HSE predicts that a P$_{Ga}$ center in chalcopyrite silver gallium ditelluride (substituted fraction x = 1/8) has a calculated largest spacing between adjacent energy levels near the Fermi level of 0.925 eV and a calculated energy gap between occupied and unoccupied states of 0.925 eV. When undoped AgGaTe2 (chalcopyrite, I-42d) is measured, the band gap is 1.32 eV (300 K).
HSE gives TiBi$_{2}$CaO$_{6}$ in R3 a calculated largest spacing between adjacent energy levels near the Fermi level of 4.180 eV and a calculated energy gap between occupied and unoccupied states of 4.180 eV.
WC predicts that CoLi$_{17}$O$_{18}$ in R3m (dopants far apart) (remark: doubtful: the moment doesn't fit the electron count, so bands are partly filled on this k-mesh) has a calculated largest spacing between adjacent energy levels near the Fermi level of 0.685 eV and a calculated energy gap between occupied and unoccupied states of 0.000 eV.
optB88-vdW predicts that Ag2In2S3Te in C2 has a calculated largest spacing between adjacent energy levels near the Fermi level of 0.294 eV and a calculated energy gap between occupied and unoccupied states of 0.294 eV.
HSEsol predicts that a Cu$_{Li}$ center in trigonal LN (doped with 25% copper) has a calculated largest spacing between adjacent energy levels near the Fermi level of 2.674 eV and a calculated energy gap between occupied and unoccupied states of 2.674 eV. Experimentally, undoped LiNbO3 (R3c) has a band gap of 4.19 eV (ultraviolet reflectivity).
HSE predicts that an In$_{Sr}$ center (9-fold site) in Sr$_{2}$BN$_{2}$F in Pnma (substituted fraction x = 1/16) has a calculated largest spacing between adjacent energy levels near the Fermi level of 1.576 eV, a calculated energy gap between occupied and unoccupied states of 1.470 eV, a net μ$_{spin}$ per cell of 1 μB and a maximum site-projected spin moment of 0.160 μB.
HSE gives a Zr$_{Al}$ center in AlWO$_{4}$ in C2/m (substituted fraction x = 1/6) (remark: doubtful: the cell's symmetry or starting geometry may have kept it from a lower structure) a calculated largest spacing between adjacent energy levels near the Fermi level of 0.717 eV, a calculated energy gap between occupied and unoccupied states of 0.136 eV, a net μ$_{spin}$ per cell of 3 μB and a maximum site-projected spin moment of 0.539 μB.
SG4 predicts that InBiF$_{6}$ in R$\bar{3}$ (remark: doubtful: it relaxed to a cell whose proportions differ from the given one's by over 8%) has a calculated largest spacing between adjacent energy levels near the Fermi level of 3.986 eV and a calculated energy gap between occupied and unoccupied states of 3.986 eV.
HSE predicts that a v$_{Fr}^{0}$ center in PdFr$_{2}$Br$_{6}$ in Fm$\bar{3}$m (36-atom host supercell) has a calculated largest spacing between adjacent energy levels near the Fermi level of 1.638 eV, a calculated energy gap between occupied and unoccupied states of 0.000 eV and a maximum site-projected spin moment of 0.043 μB.
r2SCAN+rVV10 gives rhombohedral perovskite potassium niobium oxide a calculated largest spacing between adjacent energy levels near the Fermi level of 2.635 eV and a calculated energy gap between occupied and unoccupied states of 2.635 eV.
HSE predicts that a Cu$_{In}$ center (site 1 of 2) in monoclinic indium orthovanadate in C2/m (substituted fraction x = 1/4) has a calculated largest spacing between adjacent energy levels near the Fermi level of 2.556 eV, a calculated energy gap between occupied and unoccupied states of 1.753 eV, a net μ$_{spin}$ per cell of 2 μB and a maximum site-projected spin moment of 1.099 μB.
r2SCANh predicts that a Ni$_{Ga}$ center (site 2 of 2) in β-digallium triselenide (doped with 8.33% nickel) has a calculated largest spacing between adjacent energy levels near the Fermi level of 0.756 eV, a calculated energy gap between occupied and unoccupied states of 0.627 eV, a net μ$_{spin}$ per cell of 3 μB and a maximum site-projected spin moment of 1.522 μB. When undoped Ga2Se3 (β, Cc) is measured, the band gap is 1.96 eV (300 K, indirect, electroabsorption).
HISS predicts that a neutral Sc vacancy (6-fold site) in Sc3AlO6 in C2/m (40-atom cell) has a calculated largest spacing between adjacent energy levels near the Fermi level of 3.142 eV, a calculated energy gap between occupied and unoccupied states of 0.000 eV, a net μ$_{spin}$ per cell of 3 μB and a maximum site-projected spin moment of 0.742 μB.
HSE predicts that an Al$_{Mn}$ center in MnMg$_{3}$O$_{4}$ in Cmmm (substituted fraction x = 1/8) (remark: doubtful: the moment doesn't fit the electron count, so bands are partly filled on this k-mesh) has a calculated largest spacing between adjacent energy levels near the Fermi level of 3.293 eV, a calculated energy gap between occupied and unoccupied states of 0.000 eV, a net μ$_{spin}$ per cell of 5.501 μB and a maximum site-projected spin moment of 4.413 μB.
HISS+SOC predicts that Al$_{2}$Ga$_{4}$PAs$_{5}$ in R3 has a calculated largest spacing between adjacent energy levels near the Fermi level of 1.931 eV and a calculated energy gap between occupied and unoccupied states of 1.931 eV.
DSH predicts that a v$_{Ti}^{0}$ center in lutetium dititanate (Lu$_{2}$Ti$_{2}$O$_{7}$) in C2/m (33-atom host supercell) has a calculated largest spacing between adjacent energy levels near the Fermi level of 4.545 eV, a calculated energy gap between occupied and unoccupied states of 4.545 eV, a net μ$_{spin}$ per cell of 4 μB and a maximum site-projected spin moment of 0.891 μB.